Computed values

HSE06 on r²SCAN geometries predicts that the O knock-on in HfO<sub>2</sub> (monoclinic baddeleyite structure, axes a < b < c, β = 99°, bonded to 4 Hf, 192-atom cell at 0 K, kicked along [-0.2 -0.29 -1], 33° from pointing at a bonded neighbour, on a line that passes 0.9 Å from the O atom 2.5 Å ahead, one trajectory after a recoil of 42.8 eV) (remark: not checked against measurements) has a maximum potential energy along the trajectory relative to the perfect crystal of 31.09 eV.
DFT-r2SCAN predicts that the S knock-on in MoS<sub>2</sub> (2H polytype, bonded to 3 Mo, 150-atom cell at 0 K, at r2SCAN+rVV10's lattice, kicked along [-1 0.24 0.76 0.03], 38° from pointing at a bonded neighbour, on a line that passes 0.9 Å from the S atom 3.0 Å ahead, one trajectory after a recoil of 18.8 eV) (remark: not checked against measurements) has a maximum potential energy along the trajectory relative to the perfect crystal of 14.94 eV.
RPBE on r²SCAN geometries predicts that the Al knock-on in AlF<sub>3</sub> (α-AlF3 structure, bonded to 6 F, 176-atom cell at 0 K, kicked along [1 -0.81 -0.19 0.09], 38° from pointing at a bonded neighbour, on a line that passes 1.0 Å from the F atom 3.4 Å ahead, one trajectory after a recoil of 42.8 eV) (remark: not checked against measurements) has a maximum potential energy along the trajectory relative to the perfect crystal of 28.38 eV.
RPBE on r²SCAN geometries predicts that the Al knock-on in AlAs (F-43m, No. 216) (bonded to 4 As, 144-atom cell at 0 K, kicked along [-1 0.15 0.55], 46° from pointing at a bonded neighbour, on a line that passes 1.1 Å from the As atom 4.6 Å ahead, one trajectory after a recoil of 29.7 eV) (remark: not checked against measurements) has a maximum potential energy along the trajectory relative to the perfect crystal of 20.84 eV.
HSE06 on r²SCAN geometries gives a recoiling Sb atom in AlSb (F-43m) (bonded to 4 Al, 144-atom cell at 0 K, kicked along [1 0.08 0.09], 55° from pointing at a bonded neighbour, on a line that passes 1.6 Å from the Al atom 4.9 Å ahead, one trajectory after a recoil of 14.3 eV) (remark: not checked against measurements) a maximum potential energy along the trajectory relative to the perfect crystal of 12.03 eV.
RPBE on r²SCAN geometries gives a recoiling O atom in InGaZnO4 (layered, Ga/Zn-ordered structure, axes b < a < c, bonded to 1 Ga and 3 In, 182-atom cell at 0 K, kicked along [-1 0.76 0.51], 20° from pointing at a bonded neighbour, on a line that passes 0.8 Å from the In atom 2.1 Å ahead, one trajectory after a recoil of 29.7 eV) (remark: not checked against measurements; may be off, as a trajectory didn't conserve energy well; may depend on the k-points and the cell's size) a maximum potential energy along the trajectory relative to the perfect crystal of 19.12 eV.
HSE06 on r²SCAN geometries predicts that the Si knock-on in Si<sub>2</sub>N<sub>2</sub>O (sinoite structure, axes c < b < a, bonded to 3 N and 1 O, 200-atom cell at 0 K, kicked about 3° off the line of one of its bonds, away from that neighbour, 68° from pointing at a bonded neighbour, 81° from the c axis, on a line that passes 1.6 Å from the N atom 0.7 Å ahead, one trajectory after a recoil of 42.8 eV) (remark: not checked against measurements) has a maximum potential energy along the trajectory relative to the perfect crystal of 35.41 eV.
r²SCAN molecular dynamics gives the Ga knock-on in GaSb (F-43m, No. 216) (bonded to 4 Sb, 144-atom cell at 0 K, kicked along [-1 1 0.2], 43° from pointing at a bonded neighbour, on a line that passes 0.6 Å from the Ga atom 4.3 Å ahead, one trajectory after a recoil of 7.57 eV) an excess potential energy over the defect-free crystal at t = 650.42 fs of 5.54 eV.